Computed values

Calculations on the (100) La4N3H3 surface in P2/m (film 6.0 angstroms in thickness) with DFT (PBE) yield a computed smallest direct gap of 1.890 eV.